Computed values

TASK on r2SCAN geometries gives SiGe (F-43m) with Ga on 1.56% of the Ge sites (3.7×10²⁰ cm⁻³) (ordered alloy, periodic array of neutral dopants, at the undoped r2SCAN lattice, no spin-orbit coupling) (remark: the same calculation in HSE06 missed its lab check) a calculated shift in band-gap energy when the undoped host is given as many holes, balanced by a uniform negative background charge of 0.009 eV, an optical effective mass for the same hole doping modelled by a uniform neutralising background instead of dopants of 0.273 m0 and an unscreened free-carrier plasma energy of the dopant-free host under p-type jellium doping to the same carrier concentration of 1.36 eV.

r2SCAN+rVV10//rev-vdW-DF2 predicts that the reaction RuH2(PF3)4* → RuH2(PF3)3* + PF3* on Ru/Si-terminated CsCl-type RuSi(110) (remark: this method puts whole depositions too far uphill) has a ΔrE for separately adsorbed species of -2.22 eV.

RPBE predicts that Ta(110) with Pd in a quarter of its top layer (remark: the added element's arrangement is assumed) has a WF of 4.25 eV.

DFT (PBEsol) predicts that an isolated Pd adatom on Cu(111) (no chemical reaction with the support) (remark: the same calculation in r2SCAN+rVV10 missed its lab check) has an adatom binding energy Eb, free-atom reference (positive = bound) of 3.47 eV.

r2SCAN molecular dynamics gives the recoil ejection of H from the surface of β-Si₃N₄(0001) covered with OH (6.0 nm⁻²) and NH (6.0 nm⁻²) (7.51 eV H recoil perpendicular to and away from the surface, site 0.07 Å below the outermost atom, 1 H–O surface bond, cell area 1.50 nm², 0 K, one run) a backward pull on the H atom 1.43 fs into the trajectory of 2.46 eV/Å, a backward pull on the H atom 2.99 fs into the trajectory of 5.23 eV/Å, a backward pull on the H atom 4.86 fs into the trajectory of 5.02 eV/Å, a backward pull on the H atom 8.01 fs into the trajectory of 1.34 eV/Å and a backward pull on the H atom 12.76 fs into the trajectory of 0.28 eV/Å.

r2SCAN+rVV10 gives GaEt3 adsorbed on hydroxylated α-Al2O3(0001), with 15.3 bridging OH per nm² (coverage 0.73 per nm², intact) (remark: not checked against measurements) an E_ads (negative for stable adsorption) of -1.29 eV.

binary-encounter-Bethe (BEB) theory on Hartree-Fock orbitals with an ωB97M-V threshold gives gaseous ZnMeCl (name: chloro(methyl)zinc) (remark: not checked against measurements) a total electron-impact ionization cross section at 12 eV of 0.125 Å², a total electron-impact ionization cross section at 15 eV of 1.15 Å², a total electron-impact ionization cross section at 20 eV of 3.24 Å², a total electron-impact ionization cross section at 30 eV of 6.00 Å², a total electron-impact ionization cross section at 50 eV of 8.31 Å² and a total electron-impact ionization cross section at 70 eV of 8.82 Å².

DFT (PBEsol) gives the band of the umbrella of CH3 bonded to N (2 modes per cell) at the reacting site after the step Ge-H* + SiMe3(NMe2) → Ge-NMe2* + SiHMe3 on H-terminated Ge(100)-(2×1) (one H per dimer atom) (cell covering 1.3 square nanometres) (remark: not checked against measurements; the product may have lower forms; rough, from few k-points) a total in-plane IR intensity per cell (both components added) of 17 km/mol.